At the r²SCAN with HSE06 band edges level, Mo on Al's site in CuAu-ordered GaAlAs2 (P-4m2) (an ordered alloy) shows a q_max (stable charge states) of 1 e and a q_min (lowest stable charge state) of -1 e.
According to r²SCAN+rVV10 with HSE06 band edges, indium-site ruthenium in InAs (indium arsenide) (remark: a further charge may be stable; this method missed its lab check) has a q_max (stable charge states) of 1 e and a q_min (lowest stable charge state) of 0.00 e.
At the DD-RSH-CAM level, zirconium-site tantalum in ordered Hf0.5Zr0.5O2 (P-1, triclinic) (ordered phase of the alloy) (remark: this method missed its lab check) shows a q_max (stable charge states) of 1 e and a q_min (lowest stable charge state) of -1 e.
At the r²SCAN with HSE06 band edges level, a sodium interstitial in corundum-type gallium oxide (remark: a lower state may be missing) shows a q_max (stable charge states) of 1 e and a q_min (lowest stable charge state) of 0.00 e.
According to hybrid DFT (HSE06), zinc-site gold in ZnSe (zinc selenide) (remark: a charge may not be stable) has a q_max (stable charge states) of 1 e and a q_min (lowest stable charge state) of -1 e.
According to hybrid DFT (HSE06), a silicon interstitial in 3R-molybdenum disulfide (remark: a further charge may be stable; a lower state may be missing; this method missed its lab check) has a q_max (stable charge states) of 2 e and a q_min (lowest stable charge state) of 0.00 e.
According to r²SCAN with HSE06 band edges, a hydrogen interstitial in magnesium aluminate spinel (Fd-3m, cubic) (remark: a lower state may be missing) has a q_max (stable charge states) of 1 e and a q_min (lowest stable charge state) of -1 e.
According to hybrid DFT (HSE06), interstitial Na in ZnInGaO4 (R3m) (remark: a lower state may be missing; this method missed its lab check) has a q_max (stable charge states) of 1 e and a q_min (lowest stable charge state) of 0.00 e.
At the hybrid DFT (HSE06) level, Ag on La's site in hexagonal La2O3 (P-3m1) (remark: a further charge may be stable) shows a q_max (stable charge states) of 2 e and a q_min (lowest stable charge state) of -4 e.
At the DD-RSH-CAM level, a gold interstitial in GaN (gallium nitride) (remark: a lower state may be missing; this method missed its lab check) shows a q_max (stable charge states) of 1 e and a q_min (lowest stable charge state) of 0.00 e.
According to DD-RSH-CAM, titanium-site tungsten in tetragonal perovskite barium titanate (remark: the perfect host is probably unstable at 0 K; a further charge may be stable) has a q_max (stable charge states) of 2 e and a q_min (lowest stable charge state) of 0.00 e.
At the hybrid DFT (HSE06) level, Sn on B's site in h-BN (P63/mmc) (remark: this method missed its lab check) shows a q_max (stable charge states) of 1 e and a q_min (lowest stable charge state) of -1 e.
According to hybrid DFT (HSE06), aluminum-site palladium in AlN (aluminum nitride) (remark: a charge may not be stable) has a q_max (stable charge states) of 2 e.
At the DD-RSH-CAM level, tungsten-site boron in 2H-tungsten diselenide (remark: this method missed its lab check) shows a q_max (stable charge states) of 0.00 e and a q_min (lowest stable charge state) of -2 e.
At the r²SCAN with HSE06 band edges level, a phosphorus interstitial in rutile titanium dioxide (P42/mnm, tetragonal) (remark: a lower state may be missing; a further charge may be stable) shows a q_max (stable charge states) of 5 e and a q_min (lowest stable charge state) of 3 e.
At the hybrid DFT (HSE06) level, oxygen-site hydrogen in cuprite (cuprous oxide) (remark: this method missed its lab check) shows a q_max (stable charge states) of 1 e and a q_min (lowest stable charge state) of -1 e.
At the r²SCAN+rVV10 with HSE06 band edges level, an arsenic interstitial in InP (indium phosphide) (remark: a lower state may be missing; a charge may not be stable; a further charge may be stable) shows a q_max (stable charge states) of 3 e.
According to DD-RSH-CAM, oxygen-site boron in sinoite (disilicon dinitride oxide) (remark: a further charge may be stable) has a q_max (stable charge states) of 3 e and a q_min (lowest stable charge state) of -2 e.
At the hybrid DFT (HSE06) level, Sn on Si's site in β-Si3N4 (P63/m) (remark: a further charge may be stable) shows a q_max (stable charge states) of 0.00 e and a q_min (lowest stable charge state) of -2 e.
At the r²SCAN with HSE06 band edges level, a substitutional palladium dopant in C (carbon) (Fd-3m, cubic) shows a q_max (stable charge states) of 2 e.
According to hybrid DFT (HSE06), silicon-site erbium in 3C-silicon carbide (remark: not checked against measurements) has a q_max (stable charge states) of 1 e and a q_min (lowest stable charge state) of -1 e.
At the hybrid DFT (HSE06) level, indium-site zinc in InSb (indium antimonide) (remark: this method missed its lab check) shows a q_max (stable charge states) of 0.00 e and a q_min (lowest stable charge state) of -1 e.
According to r²SCAN with HSE06 band edges, tin-site rhodium in tetragonal rutile tin dioxide (remark: a further charge may be stable) has a q_max (stable charge states) of 1 e and a q_min (lowest stable charge state) of -1 e.
At the r²SCAN with HSE06 band edges level, a titanium interstitial in o-hafnium oxide (Pca21, orthorhombic) (remark: a lower state may be missing) shows a q_max (stable charge states) of 4 e and a q_min (lowest stable charge state) of -2 e.